First-principles data

F-doped 2H-WS₂ (P63/mmc) with 2.08% of S sites substituted (7.7×10²⁰ cm⁻³) (layered bulk, q = 0 dopants in a periodic supercell, cell fixed at the host r2SCAN+rVV10 lattice, dopant site m, spin-orbit coupling not included) was studied in r2SCAN on r2SCAN+rVV10 geometries (remark: not checked against measurements; another form is close in energy, and other methods may prefer it), where its F character at the bottom of the conduction band equals 0.8 % and its conduction band edge spin splitting (minority minus majority) equals -0.010 eV.